Calculated properties

## ScZrPdIn (P4mm, no. 99)
DFT-r2SCAN results
ε2 at 3 eV excluding the intraband (Drude) term: 11
ε2 at 5 eV excluding the intraband (Drude) term: 12